Computed values

Task: estimate the r²SCAN+rVV10 result for Ra3SrS4 (space group Cmmm).
Answer: electron effective mass 0.49 electron masses

Q: What does r²SCAN+rVV10 give for Rb2PdI2Cl2 (space group Pmm2, no. 25)?
A: The electron effective mass is 0.80 electron masses.

Q: What does r²SCAN+rVV10 give for TaAu3Po4 (space group P-43m, no. 215)?
A: The electron effective mass is 0.21 electron masses.

Q: What does r²SCAN+rVV10 give for La2Se3 (space group P21/m)?
A: The electron effective mass is 0.57 electron masses.

Task: estimate the r²SCAN+rVV10 result for anticotunnite rubidium sulfide.
Answer: electron effective mass 0.32 electron masses

Task: estimate the r²SCAN+U result for K2MnIn2O6 (space group C2/m, no. 12).
Answer: electron effective mass 6.40 electron masses

Q: What does r²SCAN+rVV10 give for C4H8Br4Si (space group P-421c, no. 114)?
A: The electron effective mass is 1.50 electron masses.

Task: estimate the r²SCAN+rVV10 result for LiPbP (space group R-3m, no. 166).
Answer: electron effective mass 0.41 electron masses

Task: estimate the DFT (r2SCAN) result for BaAg2MgF6 (space group P21/c).
Answer: electron effective mass 0.53 electron masses

Task: estimate the r²SCAN+U result for CaW2O6 (space group C2/m, no. 12).
Answer: electron effective mass 3.60 electron masses

Task: estimate the r²SCAN+U+rVV10 result for KIn2TiBr6 (space group P-1, no. 2).
Answer: electron effective mass 3.60 electron masses

Task: estimate the r²SCAN+rVV10 result for Fr2Ga2As2Se (space group C2/m, no. 12).
Answer: electron effective mass 0.29 electron masses

Task: estimate the r²SCAN+rVV10 result for RbLiPuS3 (space group Cmcm, no. 63).
Answer: electron effective mass 6.00 electron masses

Task: estimate the r²SCAN+rVV10 result for K2AuI (space group P21/m).
Answer: electron effective mass 0.54 electron masses

Q: What does r²SCAN+rVV10 give for C8H5Cl2NO2S4 (space group P-1, no. 2)?
A: The electron effective mass is 8.60 electron masses.

Task: estimate the DFT (r2SCAN) result for Li3RhH4 (space group Cmcm, no. 63).
Answer: electron effective mass 0.25 electron masses